Calculated properties

compound, space group, method, spectral reflectance R(λ) at 450 nm [%], spectral reflectance R(λ) at 550 nm [%], spectral reflectance R(λ) at 633 nm [%], spectral reflectance R(λ) at 650 nm [%]
Y4RuIr, C2/c, r2SCAN meta-GGA, 50, 48, 49, 50
SrSn4Se8, R-3m, r2SCAN+rVV10, 30, 28, 25, 25
YGa2Sb, P4/mmm, r2SCAN meta-GGA, 69, 73, 71, 71
TaPdP2, Pnma, r2SCAN meta-GGA, 46, 49, 53, 54
ordered SnTa0.5Nb0.5S2, P-6m2, r2SCAN meta-GGA, 40, 38, 45, 48
Cr2NiRh5, I4/mmm, r2SCAN meta-GGA, 69, 67, 69, 68
LaTi4N6, Cmcm, r2SCAN meta-GGA, 41, 36, 31, 30
Ta10Ga6C, P-31m, r2SCAN meta-GGA, 50, 55, 53, 52
NbVCr, Imma, r2SCAN meta-GGA, 62, 64, 63, 63
Sr4FeSnO8, P4/mmm, r2SCAN+U, 18, 14, 13, 13
AgMgSn2Se4, P2/m, r2SCAN meta-GGA, 42, 35, 34, 34
CaCu2Sb2, I4/mmm, r2SCAN meta-GGA, 52, 45, 43, 43
D019 trititanium aluminide, -, r2SCAN meta-GGA, 58, 56, 55, 54
Nb3Ir2Pt, P4/mmm, r2SCAN meta-GGA, 58, 58, 57, 57
Sr2Ag3In2, Cmcm, r2SCAN meta-GGA, 55, 59, 56, 55
Pa2NiC2, I4/mmm, r2SCAN meta-GGA, 49, 49, 46, 45
TaNiPdPt, I-4m2, r2SCAN meta-GGA, 57, 56, 53, 52
Sc5Ni2PtIn2, P4/mbm, r2SCAN meta-GGA, 51, 49, 51, 52
Au3Al2, Pnma, r2SCAN meta-GGA, 67, 68, 69, 69
Li5Zr3S8, R-3m, r2SCAN meta-GGA, 29, 22, 21, 20
Zr2Au3, P4/nmm, r2SCAN meta-GGA, 51, 54, 52, 51
TiCoIrPt, Pmmm, r2SCAN meta-GGA, 64, 60, 60, 59
Zr6NiSn2, P-62m, r2SCAN meta-GGA, 44, 50, 51, 52
Sr2PdPt3In4, P-4m2, r2SCAN meta-GGA, 49, 64, 64, 65